the reactant complex of the gas-phase protolysis Al(N(CH3)2)3 + CH3OH → Al(N(CH3)2)2(CH3O) + HN(CH3)2 (singlet) was studied in ωB97X-D3(BJ), where its Al-N distance (bond that the reaction breaks) equals 1.81 Å, its Al-N Mayer bond order (bond that the reaction breaks) equals 1.05, its H-O distance (bond that the reaction breaks) equals 0.97 Å, its H-O Mayer bond order (bond that the reaction breaks) equals 0.92, its Al-O distance (bond that the reaction forms) equals 2.01 Å and its Al-O Mayer bond order (bond that the reaction forms) equals 0.48.
Within ωB97X-D3(BJ), gaseous Al(NMe2) (name: (dimethylamido)aluminium) is found to have a Al-N distance of 1.799 Å.
the transition state of the gas-phase ligand exchange SiH(N(CH3)2)3 + AlH3 → SiH2(N(CH3)2)2 + AlH2(N(CH3)2) (S = 0 pathway) was studied in ωB97X-D3(BJ), where its Al-N distance (forming bond) equals 1.95 Å and its Al-N Mayer bond order (forming bond) equals 0.61.
the second transition state in the aqueous cleavage of the Al-N bond of Al(OH)2(H2O)-NHAl(OH)2(H2O) (a cluster model of AlN) by HF (3 further explicit waters, etchant at 1 mol/L, a path on which the metal first binds the new group; at this point: Al-N breaks) was studied in B3LYP-D4/C-PCM, where its Al-N distance (bond to the leaving group) equals 3.039 Å and its magnitude of the imaginary frequency equals 109 cm-1.
the product complex of the gas-phase ligand exchange Nb(N(CH3)2)5 + AlH3 → NbH(N(CH3)2)4 + AlH2(N(CH3)2) (spin multiplicity 1) was studied in ωB97X-D3(BJ), where its Al-N distance (bond that the reaction forms) equals 1.91 Å and its Al-N Mayer bond order (bond that the reaction forms) equals 0.70.
Within B3LYP-D4/C-PCM, the first transition state for cleavage of the Al–N bond in the AlN cluster model Al(OH)2(H2O)-NHAl(OH)2(H2O) by HF2⁻ in aqueous solution (3 further explicit waters, etchant at 1 mol/L, a path on which the metal first binds the new group; at this point: Al-F forms) is found to have a Al-N distance (bond to the leaving group) of 1.910 Å, a magnitude of the imaginary frequency of 115 cm-1, a Al-F distance (forming bond) of 2.650 Å and an angle between the forming bond and the bond to the leaving group of 75 degrees.